DFT results

According to ωB97X-D3(BJ), the transition state of the gas-phase ligand metathesis of TiBr4 with BCl3 yielding TiBr3Cl and BBrCl2 (step 2 of the 2-step singlet mechanism) has a B–Br separation for the bond created by the reaction of 1.99 angstrom and a MBO of the B–Br bond that forms in the reaction of 1.03.
At the r2SCAN+rVV10 level, the band of the Si-H stretch of SiH bonded to Ge and two Si (one mode per cell) at the reacting site before the step SiH2Cl2(g) → SiHCl2* + H* (at two bonded surface atoms (bare Ge and bare Ge)) on otherwise H-covered Si(110) (1.3 nm² cell) (remark: not checked against measurements; this method's intensities are noisy on Si and Ge, and weak ones by twofold or more) shows an infrared intensity per cell for polarization perpendicular to the surface of 7.5 km/mol.
According to GGA-PBEsol, Ag2 cluster on Ta(110) (lowest-lying isomer found, unreacted with the support) (remark: the same calculation in r2SCAN+rVV10 missed its lab check) has an average adatom–adatom binding energy per atom of the cluster, isolated-adatom reference (positive = attractive) of 0.02 eV, an energy to remove one atom from the cluster as an isolated adatom of 0.03 eV, an E_form per atom (vs. bulk metal) of -0.28 eV and a per-atom atomization energy of the supported cluster, to free atoms and the bare surface of 3.37 eV.
According to RPBE-D3//r2SCAN+rVV10, Si(OMe)4 adsorbed on hydroxylated α-Al2O3(0001), with 15.3 bridging OH per nm² (molecular adsorption, coverage 0.73 nm⁻²) (remark: not checked against measurements) has an E_ads (negative for stable adsorption) of -0.83 eV.
At the r2SCAN+rVV10 level, the band of the Si-O stretch of OH bonded to Si (mixed with the motion of the slab's own bonds; the lower in wavenumber of 2 such; one mode per cell) at the reacting site before the step O-H* + Si2Cl6 → O-Si(SiCl3)Cl2* + HCl (SiCl3 = trichlorosilyl) on amorphous SiO2 with 4.1 OH per nm² (1.5 nm² cell) (remark: such values missed their lab check in r2SCAN+rVV10; one small patch, and a learned potential made the glass; less sure, as it couples to atoms that were held) shows an ω_harm of 924 cm^-1 and a harmonic wavenumber ν̃ of the deuterated analogue (D instead of H) of 907 cm^-1.
According to RPBE//r2SCAN+rVV10, the ligand transfer Cl* + CH3COOH → CH3COO* + HCl, which hands CH3COO to a top Hf atom (originally bonded to 4 O and 3 Cl) on chlorinated monoclinic HfO2(-111), with 9.2 Cl per nm² (1.31 nm² cell) (remark: not checked against measurements; includes the strain of a crowded layer) has a reactant adsorption energy before reaction (negative means binding) of 0.34 eV and a ΔE_rxn (separated reactants → separated products, lowest-energy surface configuration found) of -0.09 eV.
At the GGA-PBEsol level, the loosely packed step along the [11-2] direction on the (111) facet of nickel disilicide (fluorite structure, unreconstructed, terrace ending in a whole Si-Ni-Si layer, one layer high, from the vicinal (021) surface with terraces 3.8 Å wide, second lowest-energy edge termination in PBEsol at midway chemical potentials, whose least coordinated atom is Ni with 4 neighbours, with 1 fewer Si atom per period than the crystal and its terraces would have, for the Ni atom with 6 neighbours within 2.80 Å) shows an outward relaxation perpendicular to the vicinal surface relative to the bulk-terminated position of -0.10 angstrom, a mean bond strain with respect to the bulk crystal of -1.1 % and an occupied d-band center relative to the Fermi level of -2.85 eV.
According to r2SCAN+rVV10, a free-standing cubic (P-43m) ZrO2(111) slab with 5 cation layers (at -6% biaxial strain, bare, held to its symmetry) (remark: not checked against measurements; keeps its phase only while its symmetry is held) has a layer-resolved ECoN, cation layer 1 from the positive (P+) polar surface of 6.5, a layer-resolved ECoN, cation layer 2 from the positive (P+) polar surface of 7.1, a layer-resolved ECoN, cation layer 3 from the positive (P+) polar surface of 7.0, a layer-resolved ECoN, cation layer 4 from the positive (P+) polar surface of 7.0 and a layer-resolved ECoN, cation layer 5 from the positive (P+) polar surface of 6.7.
At the r2SCAN + defect scattering theory level, a substitutional Ag dopant (Ag_Rh) in cubic rhodium metal [#225] shows a specific residual resistivity (dilute limit) of 2.22 μΩ cm per at.%.
According to ωB97M-V//ωB97X-D3(BJ), the gas-phase dissociative electron attachment e⁻ + GeCl3(OCH2CF3) → GeCl3⁻ + OCH2CF3 (remark: not checked against measurements) has a thermodynamic energy threshold E_thr at 0 K of -0.27 eV.
At the PBE0-D3(BJ) level, gaseous BeMe2 shows a total dipole moment of 0.00 D, an energy of the highest occupied molecular orbital of -8.05 eV, a calculated E_LUMO − E_HOMO of 7.77 eV, a zero-point vibrational energy (ZPVE) of 187.6 kJ mol⁻¹, a standard molar entropy at 298 K of 281 J/(mol K) and a harmonic wavenumber of the strongest infrared band of 746 cm^-1.
According to HSE06 on r2SCAN+rVV10 geometries, polar Pca2₁ HfO2 with cation-site fractions of 12.5% Sc and 12.5% Ta (fully relaxed at zero stress, one Hf24Sc4Ta4O64 special quasirandom structure, uniform switching path that exchanges the polar and spacer layers) (remark: not checked against measurements; may be too low, as this method's own top may lie elsewhere) has an energy barrier for polarization reversal of 34.4 meV per formula unit.
According to DFT-LDA, a parallel-oriented WSe2 bilayer during a lateral shift of its top layer from AbA BcB to AbA CaC stacking (εxx = εyy = +4%, atomic planes listed from the bottom, A/B/C for anions and a/b/c for cations) (remark: not checked against measurements) has a lattice parameter fixed to that of the isolated monolayer at the same strain of 3.383 angstrom, a Δ(V_vac,top − V_vac,bottom) of 172.9 mV, a 2D switchable OOP polarization (half the absolute change in dipole moment per area) of 0.765 pC/m, a sliding energy barrier of 22.33 meV per unit cell, a sliding barrier per area ΔE/A of 2.254 meV/Å^2 and a theoretical shear strength for interlayer slip of 591 MPa.
According to LAK + Landauer transport, sulfur interstitial at the Σ75 asymmetric grain boundary (3 -4 0)/(2 -11 10) in face-centered cubic copper, misorientation angle 52.2° (MLFF-screened site, rank 9 out of 62 counting from the most stable, areal solute concentration 1.04 atoms/nm²) (remark: the same calculation in r2SCAN missed its lab check on pure metals' clean boundaries; the solute changed the boundary's structure) has an additional specific resistance due to the solute of 0.154 fΩ m², an area-specific resistance of 0.356 fΩ m², an electron reflection coefficient R (mean) of 29.3 % and a ballistic Landauer conductance per unit area of 0.8244 ×10¹⁵ S/m².
According to RPBE//rev-vdW-DF2, the loss of one H atom from adsorbed CH3CH2C(O)CHCHCHCH to the Ru(0001) surface, leaving CH3CH2C(O)CHCHCHC* and H* has an energy barrier for the surface reaction from the adsorbed initial state of 0.40 eV.
At the r2SCAN meta-GGA level, O at a vacancy trap on the Al sublattice of tetragonal titanium trialuminide [#139] (energetically preferred Al site, 2 Al and 2 Ti in the coordination shell of O) shows a QTAIM atomic charge q(O) of -1.64 e and a Bader atomic volume of oxygen of 12.8 Å^3.
According to PBEsol + non-self-consistent spin-orbit coupling on rescaled r2SCAN geometries, an unsupported 0.32-nm-thick nanosheet with (11-20) faces, made of hexagonal palladium silicide [#189] ([0001] transport at 300 K, asymmetrically terminated film of 5 atomic planes, Pd outermost on top with the next Pd plane 0.44 Å below the cut) (remark: not checked against measurements) has a ballistic conductance per unit width at E − EF = -0.2 eV of 2.56 G₀/nm, a ballistic conductance per unit width at E − EF = -0.1 eV of 2.35 G₀/nm, a ballistic conductance per unit width at E − EF = +0.1 eV of 1.90 G₀/nm and a ballistic conductance per unit width at E − EF = +0.2 eV of 2.23 G₀/nm.
At the r2SCAN+rVV10 level, OH adsorbed on bare Ti(0001) (coverage 0.84 per nm², intact) (remark: the slab's magnetism is unchecked; the slab's magnetism is probably much exaggerated; at best metastable, as a reacted form is lower in r2SCAN+rVV10) shows an E_def(surface) of 0.05 eV, an adsorbate distortion energy of 0.01 eV, an interaction energy of the deformed adsorbate and surface of -5.73 eV, a non-local van der Waals contribution to the adsorption energy of -0.12 eV, a ΔZPE_ads of 0.14 eV and a highest harmonic wavenumber of the adsorbate of 3779 cm^-1.
At the transition-state theory on rev-vdW-DF2//r2SCAN+rVV10 level, the reaction MoO2Cl2 → MoOCl2* + O* at a full inhibitor layer of phenol (bound by phenol → C6H5O* + ½ H2; 2.6 per nm²) on clean Mo(110) surface (lateral cell area 1.54 nm², under 10 Pa of gas) (remark: not checked against measurements; from a constrained structure, not a true saddle; the product can fall back, so it assumes a further step that takes 1 s; with estimated vibrations) shows a log10 of the site-normalized net reaction rate in s⁻¹ at 250 °C, with competing channels neglected of -3.4, a log10 of the site-normalized net reaction rate in s⁻¹ at 400 °C, with competing channels neglected of -5.8 and a log10 of the site-normalized net reaction rate in s⁻¹ at 550 °C, with competing channels neglected of -7.3.
At the CCSD(T)//ωB97X-D3(BJ) level, the gas-phase dissociative ionization e⁻ + nBuSH → nPr + CH2SH⁺ + 2 e⁻ (parent molecule: 1-butanethiol) (remark: not checked against measurements) shows a thermodynamic energy threshold E_thr at 0 K of 11.03 eV.
At the r2SCAN+rVV10 level, Cl-for-Se substitution in a freestanding 1T-phase ZrSe2 monolayer shows a charge state with the lowest formation energy at midgap EF of 1 e.
At the DFT-LDA level, wurtzite AlN with substitutional Ca (4.17% of cations) and substitutional O (4.17% of anions) (zero stress, single Al46Ca2N46O2 SQS, monodomain state) (remark: not checked against measurements) shows a piezoelectric tensor element e33 of 1.75 C/m², a piezoelectric tensor element e31 of -0.68 C/m², a piezoelectric tensor element e15 of -0.38 C/m² and an effective e31 of a clamped film of -1.29 C/m².
At the HISS + transition-state theory with r2SCAN prefactors level, two hydrogen atoms substituting for one oxygen atom in a low-density amorphous InGaZnO4 model (5.24 g/cm³) (mean value over the sites) (remark: a learned potential made the glass; not checked against measurements) shows a log10(k/s⁻¹) of the lowest-barrier metal-to-metal H hop at 100 °C, q = 0 of 1.5, a log10(k/s⁻¹) of the lowest-barrier metal-to-metal H hop at 250 °C, q = 0 of 4.8 and a log10(k/s⁻¹) of the lowest-barrier metal-to-metal H hop at 400 °C, q = 0 of 6.6.
According to a mean-field microkinetic model on rev-vdW-DF2 (worse than guessing on published processes), thermal ALD growth of RhSi on silicon-terminated RhSi(011) (MnP structure type, b < a < c) from rhodium acetylacetonate, Rh(acac)3, followed by SiH2Cl2 (doses: 10 Pa for 2 s then 100 Pa for 10 s, with 5 s purges, acac: acetylacetonate) (remark: this model missed its lab check; growth from the precursor alone may be false; the model has no sink for the precursor's carbon, so any that stays limits growth; no sign that the precursor is stable; some by-products' volatility is assumed; rests on which adsorbates are assumed to crowd each other; the precursor may go on decomposing, so the real window may end far lower; the film may be impure) has a maximum deposition temperature within the ALD window, scanned from 50 to 400 °C of 400 °C.